Simulation summary

Mo / DFT-PBEsol / C44: 109.6 GPa / ν (Hill average): 0.301 / v$_{L}$ (polycrystal): 6.565 km s⁻¹ / transverse sound velocity v$_{t}$ of the polycrystalline aggregate: 3.503 km s⁻¹ / Debye temperature Θ$_{D}$ from the average sound velocity: 469.1 K [observed: C44 110 GPa (bcc), Poisson's ratio 0.3, longitudinal speed of sound 6250 m/s (bcc), transverse speed of sound 3505 m/s, or 3.505 km/s (293 K), Debye temperature 375 K (average value)]
TiSO$_{5}$ (Pnma), +1% uniaxial strain along [010] / DFT-PBEsol / calculated E$_{g}$^dir: 2.200 eV
SnAl2 (I4/mmm), on the lattice of GaAl2 / LAK / calculated band gap E$_{g}$: 0.00 eV
Hf4CN3 (Cmmm), +1% biaxial strain in the (001) plane / DFT-r2SCAN / calculated band gap E$_{g}$: 0.00 eV